First-principles data

W(110) (clean) vs. a-SiO₂ (4.1 OH nm⁻²), initial uptake of HfCl4 after the inhibitor pentanenitrile (100 Pa; a layer with a one-molecule gap in each cell wherever it stays), P_prec = 10 Pa
functional: transition-state theory on rev-vdW-DF2//r²SCAN+rVV10 (no better than guessing on published processes)
remark: this method missed its lab check on sticking probabilities; first steps on ideal surfaces, not a film's selectivity; one patch of a glass that a learned potential made; the slab has a lower form; this approach missed its lab check on selectivity; uptake on W(110) may be too high
log10 of the uptake selectivity for W(110) over SiO₂ (ratio of rates) at 150 °C: 0.1
log10 of the uptake selectivity for W(110) over SiO₂ (ratio of rates) at 250 °C: 0.4